## P42/nmc-phase HfO<sub>2</sub> with 12.5% Al and 6.25% Si cation substitution, compensated by vacancies on 3.12% of the O sites, stress-free, Hf<sub>26</sub>Al<sub>4</sub>Si<sub>2</sub>O<sub>62</sub> SQS supercell, one configuration
DFT-r2SCAN results
remark: not checked against measurements; the tetragonal cell is distorted, and is tetragonal only on average
one third of the trace of the optical dielectric tensor: 4.36

## C-doped polar orthorhombic HfO<sub>2</sub> (Pca2₁) with C on 6.25% of cation sites, stress-free, Hf<sub>30</sub>C<sub>2</sub>O<sub>64</sub> SQS supercell, one configuration
DFT (LDA) results
remark: not checked against measurements
one third of the trace of the optical dielectric tensor: 5.00

## Ga,F-codoped polar orthorhombic ZrO<sub>2</sub> (Pca2₁) with Ga on 6.25% of cation sites and F on 3.12% of anion sites, stress-free, Zr<sub>30</sub>Ga<sub>2</sub>O<sub>62</sub>F<sub>2</sub> SQS supercell, one configuration
DFT (LDA) results
remark: not checked against measurements
one third of the trace of the optical dielectric tensor: 5.37

## t-HfO<sub>2</sub> (P42/nmc), epitaxially strained to the (001) plane of the polar phase at 0% biaxial strain, in its own lowest-energy orientation
DFT-PBEsol results
remark: not checked against measurements
one third of the trace of the optical dielectric tensor: 5.16

## Sn-doped polar orthorhombic ZrO<sub>2</sub> (Pca2₁) with Sn on 3.12% of cation sites, stress-free, Zr<sub>31</sub>SnO<sub>64</sub> SQS supercell, one configuration
DFT-HSE06 results
remark: not checked against measurements
one third of the trace of the optical dielectric tensor: 4.67

## Mo-doped monoclinic Hf<sub>0.5</sub>Zr<sub>0.5</sub>O<sub>2</sub> (P21/c) with 12.5% of cation sites doped and charge-compensating cation vacancies on 6.25% of cation sites, stress-free, Zr<sub>14</sub>Hf<sub>12</sub>Mo<sub>4</sub>O<sub>64</sub> SQS supercell, one configuration
DFT-PBEsol results
remark: not checked against measurements
one third of the trace of the optical dielectric tensor: 5.43

## P21/c monoclinic ZrO<sub>2</sub> with 6.25% La and 3.12% Ce cation-site substitution and 1.56% compensating O-site vacancies, stress-free, Zr<sub>29</sub>La<sub>2</sub>CeO<sub>63</sub> SQS supercell, one configuration
DFT-r2SCAN results
remark: not checked against measurements
one third of the trace of the optical dielectric tensor: 4.90

## Pca2₁ Hf<sub>0.5</sub>Zr<sub>0.5</sub>O<sub>2</sub> with 6.25% Gd on cation sites, compensated by vacancies on 1.56% of O sites, stress-free, Hf<sub>15</sub>Zr<sub>15</sub>Gd<sub>2</sub>O<sub>63</sub> SQS supercell, one configuration
r²SCAN+rVV10 results
remark: not checked against measurements
one third of the trace of the optical dielectric tensor: 4.84

## tetragonal P42/nmc ZrO<sub>2</sub> with C substituting 3.12% of the cations, stress-free, Zr<sub>31</sub>CO<sub>64</sub> SQS supercell, one configuration
DFT-HSE06 results
remark: not checked against measurements; the tetragonal cell is distorted, and is tetragonal only on average; the cell is held, and may deform if free
one third of the trace of the optical dielectric tensor: 4.61

## P42/nmc-phase ZrO<sub>2</sub> with 6.25% Al and 3.12% Ge cation substitution, compensated by vacancies on 1.56% of the O sites, stress-free, Zr<sub>29</sub>Al<sub>2</sub>GeO<sub>63</sub> SQS supercell, one configuration
DFT-r2SCAN results
remark: not checked against measurements; the tetragonal cell is distorted, and is tetragonal only on average
one third of the trace of the optical dielectric tensor: 4.89

## polar orthorhombic (Pca21) ZrO2 with Y on 6.25% of the cation sites, Gd on 6.25% of the cation sites and compensating vacancies on 3.12% of the O sites, stress-free, one quasi-random Zr28Y2Gd2O62 cell
r²SCAN+rVV10 results
remark: not checked against measurements; a more distorted form of the stress-free polar phase is lower
one third of the trace of the optical dielectric tensor: 4.86

## P21/c monoclinic Hf<sub>0.5</sub>Zr<sub>0.5</sub>O<sub>2</sub> with 12.5% Gd and 6.25% Ti cation-site substitution and 3.12% compensating O-site vacancies, stress-free, Hf<sub>13</sub>Zr<sub>13</sub>Gd<sub>4</sub>Ti<sub>2</sub>O<sub>62</sub> SQS supercell, one configuration
DFT-HSE06 results
remark: not checked against measurements
one third of the trace of the optical dielectric tensor: 4.32

## Ti-doped polar orthorhombic Hf<sub>0.5</sub>Zr<sub>0.5</sub>O<sub>2</sub> (Pca2₁) with Ti on 12.5% of cation sites, stress-free, Hf<sub>14</sub>Zr<sub>14</sub>Ti<sub>4</sub>O<sub>64</sub> SQS supercell, one configuration
DFT-r2SCAN results
remark: not checked against measurements
one third of the trace of the optical dielectric tensor: 5.10

## P42/nmc-phase Hf<sub>0.75</sub>Zr<sub>0.25</sub>O<sub>2</sub> with 3.12% O-site vacancies left uncompensated, stress-free, Hf<sub>24</sub>Zr<sub>8</sub>O<sub>62</sub> SQS supercell, one configuration
DFT-r2SCAN results
remark: not checked against measurements
one third of the trace of the optical dielectric tensor: 5.20

## Pca2₁ ZrO<sub>2</sub> with 18.8% Er on cation sites, compensated by vacancies on 4.69% of O sites, stress-free, Zr<sub>26</sub>Er<sub>6</sub>O<sub>61</sub> SQS supercell, one configuration
DFT-r2SCAN results
remark: not checked against measurements; the polar phase is strongly distorted; a more distorted form of the stress-free polar phase is lower
one third of the trace of the optical dielectric tensor: 4.79

## P21/c monoclinic Hf<sub>0.5</sub>Zr<sub>0.5</sub>O<sub>2</sub> with 12.5% Al and 6.25% Ge cation-site substitution and 3.12% compensating O-site vacancies, stress-free, Hf<sub>13</sub>Zr<sub>13</sub>Al<sub>4</sub>Ge<sub>2</sub>O<sub>62</sub> SQS supercell, one configuration
DFT-PBEsol results
remark: not checked against measurements
one third of the trace of the optical dielectric tensor: 4.84